Calculated properties

Q: What does PET-MAD-S 1.6 (machine-learned potential) give for arsenic replacing selenium (AsSe) (site 2 of 4) in RuTa$_{3}$Se$_{8}$ [Cm, No. 8] (1 of 16 replaced) (remark: doubtful: it includes the strain energy of another functional's geometry)?
A: The substitution energy is 1.48 eV.

Q: What does PET-OMat-S (machine-learned potential) give for Cl substituting for Te in MgTe [F-43m] (1 in 16)?
A: The substitution energy is -0.25 eV.

Q: What does r²SCAN give for tantalum replacing bismuth (TaBi) in tetradymite-type Bi$_{2}$Se$_{2}$Te (1 of 14 replaced) (remark: doubtful: it includes the strain energy of another functional's geometry)?
A: The substitution energy is 0.64 eV.

Q: What does r²SCAN give for Sb substituting for Sn in HfSn3S7Se [R3m] (1 in 12)?
A: The substitution energy is 0.92 eV.

Q: What does HSE06 give for sodium replacing copper (NaCu) (site 2 of 2) in Cu$_{3}$AsSe$_{4}$ [I$\bar{4}$2m, No. 121] (1 of 15 replaced)?
A: The substitution energy is -0.74 eV.

Task: estimate the HSE06 result for tantalum replacing zirconium (TaZr) (site 1 of 2) in SnZr$_{4}$S$_{8}$ [R$\bar{3}$m, No. 166] (1 of 8 replaced).
Answer: substitution energy 2.36 eV

Task: estimate the PBEsol result for Cl substituting for S in Sc2GeS [R-3m] (1 in 7).
Answer: substitution energy 0.91 eV

Task: estimate the LDA result for zinc replacing gallium (ZnGa) (site 3 of 6) in Ga$_{6}$PAs$_{5}$ [Pm, No. 6] (1 of 12 replaced) (remark: doubtful: it includes the strain energy of another functional's geometry).
Answer: substitution energy 0.74 eV

Task: estimate the SevenNet-l3i5 (machine-learned potential) result for palladium replacing cobalt (PdCo) in inverse Heusler CoFe$_{2}$Ge (1 of 8 replaced).
Answer: substitution energy 0.19 eV

Q: What does MACE-MPA-0 (machine-learned potential) give for indium replacing bismuth (InBi) in BiCu$_{2}$LaO$_{2}$Se$_{2}$ [P4mm, No. 99] (1 of 4 replaced)?
A: The substitution energy is 0.13 eV.

Q: What does HSE06 give for Fe substituting for Zn in MgCdZnSe3 [Imm2] (1 in 5) (remark: doubtful: it includes the strain energy of another functional's geometry)?
A: The substitution energy is 0.31 eV.

Q: What does PBEsol give for tungsten replacing titanium (WTi) in Co$_{7}$Ti$_{4}$Ge$_{6}$ [Im$\bar{3}$m, No. 229] (1 of 8 replaced)?
A: The substitution energy is 2.46 eV.